Simulation summary

Crystal, Space group, System, Theory, Remark, Unpaired electron count at charge +1, Unpaired electron count at charge 0, Unpaired electron count at charge -3
TiSnO3, P21/m, Sb_Sn center, r2SCAN+rVV10 with HSE06 band edges, further charges may be stable, 0.00, 1, 0.00